First-principles data

We ran transition-state theory on r²SCAN+rVV10 on the reaction O-H* + Mo(NtBu)2(NMe2)2 → O-Mo(NtBu)2(NMe2)* + HNMe2 (Mo(NtBu)2(NMe2)2 = bis(tert-butylimido)bis(dimethylamido)molybdenum) on hydroxylated (1̄11) surface of monoclinic ZrO₂, with 4.5 bridging OH groups per nm² (1.33 nm² cell, gas at 10 Pa) (remark: this method missed its lab check on sticking probabilities; a lower path may exist; includes a rearrangement of the surface) and found that its log10 of the net rate per site in s⁻¹ at 150 °C, ignoring competing reactions is 4.1, its log10 of the net rate per site in s⁻¹ at 250 °C, ignoring competing reactions is 4.1, its log10 of the net rate per site in s⁻¹ at 350 °C, ignoring competing reactions is 3.9 and its log10 of the net rate per site in s⁻¹ at 450 °C, ignoring competing reactions is 2.8.